DFT results

crystal & symmetry & case & theory & remark & result \\
\hline
one Ag atom on free-standing monolayer 1H-MoS2 with one S vacancy in the top face, under 6% biaxial tensile strain & - & landing site for approach from below & r2SCAN+rVV10 & - & Bader charge of Ag 0.54 e; Hirshfeld moment of Ag 0.02 μB; net spin moment 1 μB; shortest Ag-S distance 2.55 Å; shortest Ag-Mo distance 3.00 Å \\
tetragonal TiAlN2 & I41/amd, no. 141 & Ag diffusion via vacancies, alloy with ordered site occupancy, diffusing atom at a N lattice site, forming a pair with a missing N atom & DFT (r2SCAN) & - & Bader charge of Ag (in the lowest state) -1.64 e; magnetic moment of Ag (in the lowest state) 0.01 μB; relaxation volume (in the lowest state) 16.7 Å³; shortest Ag-Al distance (in the lowest state) 2.21 Å; shortest Ag-Ti distance (in the lowest state) 2.37 Å; shortest Ag-N distance (in the lowest state) 2.79 Å \\
Ag-for-Ta substitution in amorphous TaC & - & unweighted average over sites & DFT (r2SCAN) & a learned potential made the glass & Bader charge of Ag 0.15 e; Bader volume of Ag 16.3 Å³; magnetic moment of Ag 0.0 μB; distance from Ag to its nearest atom 2.28 Å \\
Ag-for-Ta substitution in amorphous Ta2N & - & unweighted average over sites & DFT (r2SCAN) & a learned potential made the glass & Bader charge of Ag -0.27 e; Bader volume of Ag 17.3 Å³; magnetic moment of Ag 0.0 μB; distance from Ag to its nearest atom 2.32 Å \\
tetragonal Ti2CN & I41/amd, no. 141 & interstitial Ag (Ag_i) diffusion, ordered alloy & DFT (r2SCAN) & - & Bader charge of Ag (in the lowest state) -0.59 e; magnetic moment of Ag (in the lowest state) 0.0 μB; relaxation volume (in the lowest state) 25.1 Å³; shortest Ag-C distance (in the lowest state) 2.24 Å; shortest Ag-Ti distance (in the lowest state) 2.39 Å \\
single Ag atom on free-standing monolayer 1H-WSe2 with one Se of the top layer substituted by O & - & landing site for approach from below & r2SCAN+rVV10 & - & Bader charge of Ag 0.12 e; Hirshfeld moment of Ag 0.56 μB; net spin moment 1 μB; shortest Ag-Se distance 2.86 Å \\
single Ag adatom on a free-standing pristine 1T-PtS2 monolayer & - & in its adsorbed configuration & r2SCAN+rVV10 & - & Bader charge of Ag 0.45 e; shortest Ag-S distance 2.61 Å \\
additional silver atom in the amorphous Cu50Ta50 matrix & - & optimized from starting points in the largest free-volume pockets, avg. over sites & DFT (r2SCAN) & a learned potential made the glass & Bader charge of Ag (at the easiest hop's saddle) -0.58 e; Bader volume of Ag (at the easiest hop's saddle) 17.6 Å³; magnetic moment of Ag (at the easiest hop's saddle) 0.0 μB; distance from Ag to its nearest atom (at the easiest hop's saddle) 2.43 Å \\